DFT results

Calculations on black dioptase (CuSiO3) (at 300 K) with DFT (r2SCAN) yield a lattice thermal conductivity κL in the a direction of 7.0 W m-1 K-1, a κL along b of 7.0 W m-1 K-1 and a lattice thermal conductivity along the c axis of 8.6 W m-1 K-1.

With DFT (r2SCAN), we obtain for CoSi3P3 (space group P21, No. 4) (at 600 K) a lattice thermal conductivity κL in the a direction of 15 W m-1 K-1, a κL along b of 15 W m-1 K-1 and a lattice thermal conductivity along the c axis of 13 W m-1 K-1.

Calculations on CrMoO3 (space group R-3, No. 148) (at 300 K) with r²SCAN+U yield a lattice thermal conductivity (kL) of 34 W m-1 K-1, an isotopically pure lattice thermal conductivity of 36 W m-1 K-1, a polycrystalline lattice thermal conductivity (100 nm grain size) of 14 W m-1 K-1, a phonon thermal diffusivity Dph of 12 mm²/s, a volumetric heat capacity at constant volume of 2.82 MJ/(m³ K) and a heat-capacity-weighted anharmonic linewidth-to-frequency ratio in percent of 0.63.

With r²SCAN+U, we obtain for tetragonal MgMn2O4 (at 300 K) a lattice thermal conductivity (kL) of 21 W m-1 K-1, an isotopically pure lattice thermal conductivity of 21 W m-1 K-1, a polycrystalline lattice thermal conductivity (100 nm grain size) of 11 W m-1 K-1, a phonon thermal diffusivity Dph of 7.3 mm²/s, a volumetric heat capacity at constant volume of 2.83 MJ/(m³ K) and a heat-capacity-weighted anharmonic linewidth-to-frequency ratio in percent of 1.0.

Calculations on CuTa2O6 (space group P-1, No. 2) (at 300 K) with DFT (r2SCAN) yield a lattice thermal conductivity (kL) of 9.9 W m-1 K-1, an isotopically pure lattice thermal conductivity of 9.9 W m-1 K-1, a polycrystalline lattice thermal conductivity (100 nm grain size) of 6.3 W m-1 K-1, a phonon thermal diffusivity Dph of 3.9 mm²/s, a volumetric heat capacity at constant volume of 2.50 MJ/(m³ K) and a heat-capacity-weighted anharmonic linewidth-to-frequency ratio in percent of 1.6.

Calculations on MgIn2Te4 (space group I-4, No. 82) (at 600 K) with r²SCAN+rVV10 yield a lattice thermal conductivity κL in the a direction of 1.2 W m-1 K-1, a κL along b of 1.2 W m-1 K-1 and a lattice thermal conductivity along the c axis of 1.5 W m-1 K-1.

With DFT (r2SCAN), we obtain for Ba2SrY2Cu2PtO10 (space group C2/m, No. 12) (at 300 K) a lattice thermal conductivity κL in the a direction of 3.6 W m-1 K-1, a κL along b of 4.4 W m-1 K-1 and a lattice thermal conductivity along the c axis of 3.8 W m-1 K-1.

Calculations on Ba3Co2RuO9 (space group Cm) (at 600 K) with r²SCAN+U yield a lattice thermal conductivity κL in the a direction of 2.2 W m-1 K-1, a κL along b of 2.2 W m-1 K-1 and a lattice thermal conductivity along the c axis of 2.4 W m-1 K-1.

With DFT (r2SCAN), we obtain for stannite-type Cu2FeSnSe4 (at 300 K) a lattice thermal conductivity κL in the a direction of 6.6 W m-1 K-1, a κL along b of 6.6 W m-1 K-1 and a lattice thermal conductivity along the c axis of 6.2 W m-1 K-1.

Calculations on Pr3WO6(BO3) (space group P63) (at 300 K) with DFT (r2SCAN) yield a lattice thermal conductivity κL in the a direction of 2.4 W m-1 K-1, a κL along b of 2.4 W m-1 K-1 and a lattice thermal conductivity along the c axis of 2.6 W m-1 K-1.

With r²SCAN+rVV10, we obtain for Sr6SeS5 (space group C2/m, No. 12) (at 300 K) a lattice thermal conductivity κL in the a direction of 8.5 W m-1 K-1, a κL along b of 7.8 W m-1 K-1 and a lattice thermal conductivity along the c axis of 8.8 W m-1 K-1.

Calculations on scheelite SrWO4 (at 600 K) with DFT (r2SCAN) yield a lattice thermal conductivity κL in the a direction of 1.7 W m-1 K-1, a κL along b of 1.7 W m-1 K-1 and a lattice thermal conductivity along the c axis of 1.7 W m-1 K-1.

Calculations on BaSr2Fe2O6 (space group I4/mmm) (at 300 K) with r²SCAN+U yield a lattice thermal conductivity (kL) of 4.3 W m-1 K-1, an isotopically pure lattice thermal conductivity of 4.3 W m-1 K-1, a polycrystalline lattice thermal conductivity (100 nm grain size) of 3.3 W m-1 K-1, a phonon thermal diffusivity Dph of 1.8 mm²/s, a volumetric heat capacity at constant volume of 2.40 MJ/(m³ K) and a heat-capacity-weighted anharmonic linewidth-to-frequency ratio in percent of 3.4.

Calculations on Y2O2(O2) (space group C2/m, No. 12) (at 300 K) with DFT (r2SCAN) yield a lattice thermal conductivity (kL) of 17 W m-1 K-1, an isotopically pure lattice thermal conductivity of 17 W m-1 K-1, a polycrystalline lattice thermal conductivity (100 nm grain size) of 11 W m-1 K-1, a phonon thermal diffusivity Dph of 6.9 mm²/s, a volumetric heat capacity at constant volume of 2.54 MJ/(m³ K) and a heat-capacity-weighted anharmonic linewidth-to-frequency ratio in percent of 1.2.

Calculations on ZnMnWO6 (space group P42nm, No. 102) (at 300 K) with r²SCAN+U yield a lattice thermal conductivity (kL) of 7.2 W m-1 K-1, an isotopically pure lattice thermal conductivity of 7.2 W m-1 K-1, a polycrystalline lattice thermal conductivity (100 nm grain size) of 4.6 W m-1 K-1, a phonon thermal diffusivity Dph of 2.4 mm²/s, a volumetric heat capacity at constant volume of 2.95 MJ/(m³ K) and a heat-capacity-weighted anharmonic linewidth-to-frequency ratio in percent of 2.2.

Calculations on Sr4AsPBr2 (space group P2/m, No. 10) (at 300 K) with r²SCAN+rVV10 yield a lattice thermal conductivity κL in the a direction of 2.2 W m-1 K-1, a κL along b of 2.4 W m-1 K-1 and a lattice thermal conductivity along the c axis of 1.5 W m-1 K-1.